DFT results

PBEsol run on AlCoSi (P21/m) finished: atomic volume = 13.3 Å³/atom
PBEsol run on titanium monoselenide (Pnma) finished: formation energy = -1.21 eV per atom; vs lab value: TiSe (phase not stated): formation enthalpy -222 kJ/mol (298.15 K, provisional value, uncertainty 42 kJ/mol, phase homogeneity range uncertain, calorimetry)
MS2 run on Fe2GaZr (Fm-3m) finished: electronic density of states near the Fermi level (within about 0.2 eV) = 1.157 states/eV per atom, mean Fermi velocity ⟨vF⟩ = 1.952 10⁵ m/s, near-EF spin polarization = -68.66 %, largest single-site spin moment (m_max) = 0.429 μ_B
PBEsol run on Cd8S6TeSe (Pm) (remark: doubtful) finished: static relative permittivity = 10.3
PET-OMat-S (machine-learned potential) run on AsBaNa (P4/nmm) (remark: without LO-TO splitting) finished: top zone-centre optical mode = 185 cm^-1
PBEsol run on PbSSeSn (P2/m), uniaxial [100] strain of -1% finished: lowest optical phonon frequency at Γ (imaginary shown as negative) = -45.07 cm^-1
HSE06+D3(BJ) run on AsSbSeTe2 (C2/m) finished: calculated minimum direct energy gap = 0.309 eV, hole effective mass (harmonic mean over directions) = 0.064 m0
SevenNet-0 (machine-learned potential) run on Cr4Se5Te3 (R3) finished: transverse acoustic velocity vT in polycrystalline form = 2.394 km s⁻¹, elastic Debye temperature θD = 287.5 K